Computed values

1. Al2 O6 Ti1 Y1 in No. 164, +2.25% shear strain between [1-100] and [0001]: WC (remark: doubtful: the average over energy may be far from the value at the Fermi level itself, and can even change the other way) electronic DOS in a window of about ±0.2 eV centered on the Fermi energy 0.281 states/eV per atom
2. La1 Si2 Zn2 in No. 44: PBEsol+D3 electronic DOS in a window of about ±0.2 eV centered on the Fermi energy 0.277 states/eV per atom
3. Co1 Rh1 Ru1 Ta1 in No. 47: DFT-PBEsol electronic DOS in a window of about ±0.2 eV centered on the Fermi energy 0.895 states/eV per atom, average v_F 3.839 10⁵ m/s, arithmetic mean of the Voigt and Reuss shear moduli 149.1 GPa, Young's modulus (Voigt–Reuss–Hill average) 381.6 GPa, Poisson's ratio (Voigt–Reuss–Hill average) 0.280, polycrystalline longitudinal sound velocity 5.964 km s⁻¹
4. Co3 Mo1 Nb1 Ru3 in No. 6: DFT (LDA) electronic DOS in a window of about ±0.2 eV centered on the Fermi energy 0.939 states/eV per atom
5. NbWS2Se2 in P-6m2, -1% biaxial strain in the (0001) plane: LDA (VWN) electronic DOS in a window of about ±0.2 eV centered on the Fermi energy 0.483 states/eV per atom
6. Ga1 O6 Pb2 V1 in No. 123: DFT-PBE (remark: doubtful: the k-mesh, or the interpolation on it, may be too coarse) electronic DOS in a window of about ±0.2 eV centered on the Fermi energy 0.042 states/eV per atom
7. InLa in Pm-3m, on the lattice of ThLa: WC electronic DOS in a window of about ±0.2 eV centered on the Fermi energy 0.714 states/eV per atom, average v_F 3.607 10⁵ m/s
8. C1 Si3 in No. 156, +2.4% uniaxial strain along [0001], other dimensions held: DFT-PBEsol electronic DOS in a window of about ±0.2 eV centered on the Fermi energy 0.262 states/eV per atom, average v_F 6.085 10⁵ m/s, uniaxial stress (+ tensile, − compressive) 6.857 GPa
9. As1 F1 W1 in No. 187, on the lattice of WPF: PW91 electronic DOS in a window of about ±0.2 eV centered on the Fermi energy 0.861 states/eV per atom
10. Ge2 Pb1 Ta1 in No. 115: revPBE electronic DOS in a window of about ±0.2 eV centered on the Fermi energy 0.612 states/eV per atom, average v_F 4.756 10⁵ m/s
11. Ge4 Nb1 Sc1 in No. 22: DFT-PBEsol electronic DOS in a window of about ±0.2 eV centered on the Fermi energy 0.346 states/eV per atom
12. N2 Ru1 W1 in No. 166: DFT-r2SCAN electronic DOS in a window of about ±0.2 eV centered on the Fermi energy 0.585 states/eV per atom, average v_F 5.575 10⁵ m/s